Rh2O3(II)-type Fe2O3 (space group Pbcn), (100) surface, 6.9 Å film
functional: r2SCAN meta-GGA
surface formation energy: 0.92 J/m²
observed: Fe2O3 (R-3c): mean surface energy = 1.357 J/m²

SrCuMnTe₃ (space group P2₁/m), (010) slab, d_slab = 8.3 Å
functional: DFT-LDA
total magnetic moment per atom: 0.67 μ_B/atom

In₃Ga₂P₂Sb₃ (space group R3m), (112̄0) slab, d_slab = 4.3 Å
functional: r2SCAN meta-GGA
average nearest-neighbor distance: 2.537 Å
film thickness measured between the outermost atomic centers: 3.214 Å
minimum distance between any two atoms: 2.291 Å

mullite-type Bi₂Fe₄O₉, nitrogen substituting for oxygen (site 3 of 4), sublattice concentration 1/18
functional: r2SCAN meta-GGA
remark: not the ground state
cell spin magnetic moment: 37 μB
maximum spin magnetic moment on a single atom: 4.072 μB

AuIn (space group Cmcm), (001) slab, d_slab = 6.4 Å
functional: r2SCAN meta-GGA
computed energy gap: 0.00 eV
observed: bulk AuIn (phase not stated): band gap = 0 eV (a metal, no gap)

NbRu2RhAl2 (space group P4mm), Au substituting for Ru (8-fold site), 1 in 8
functional: r2SCAN+rVV10
remark: doubtful
energy of substitution: 0.69 eV

TaNbRu₄Rh₂ (space group Pmm2), neutral ruthenium vacancy (site 4 of 4), 32-site supercell
functional: DFT-LDA
density of states within about 0.4 eV of the Fermi energy: 0.966 states/eV per atom

NbCo (space group Pnma), (010) slab, d_slab = 7.9 Å
functional: mBEEF
density of states within about 0.2 eV of the Fermi energy: 0.991 states/eV per atom

ScPd₁₄Ag (space group P4/mmm)
functional: r2SCAN meta-GGA
density of states within about 0.4 eV of the Fermi energy: 1.138 states/eV per atom

Mg₄Au₆InHg (space group P2/m)
functional: DFT (PBEsol)
E_form: -0.44 eV per atom

BaSr₂Hf₃O₉ (space group P4/mmm), neutral hafnium vacancy (site 2 of 2), relative to the pure elements, supercell of 30 atoms
functional: DFT (PBEsol)
energy of formation: 17.10 eV

Rh₇Al₃ (space group C2/m), (100) slab, d_slab = 12.8 Å
functional: DFT (PBEsol)
surface formation energy: 2.35 J/m²

BaPdAs (space group P6̄m2), (112̄0) slab, d_slab = 8.6 Å
functional: r2SCAN meta-GGA
electron work function: 3.23 eV

uranium nitride chloride (space group P4/nmm), tantalum substituting for uranium, sublattice concentration 1/8
functional: DFT (PBEsol)
a-axis lattice constant: 3.807 Å
length of lattice vector c: 6.932 Å
avg. dopant–NN distance (4 neighbors): 2.031 Å
change in average atomic volume: -0.973 %

LiLa₂FeO₆ (space group R3̄), silver substituting for lithium, sublattice concentration 1/4
functional: HSE06 hybrid DFT
remark: not the ground state
computed ε(lowest unoccupied) − ε(highest occupied): 0.568 eV
cell spin magnetic moment: 12 μB
maximum spin magnetic moment on a single atom: 2.797 μB

carborundum (space group Amm2), (010) slab, d_slab = 15.7 Å
functional: r2SCAN+rVV10
electron work function: 4.39 eV
observed: SiC (phase not stated): work function = 3.5 eV (thermionic emission)